DFT results

TaNbAs2 (space group Imm2), (010) surface, 5.2 Å film; HSE; work function: 4.65 eV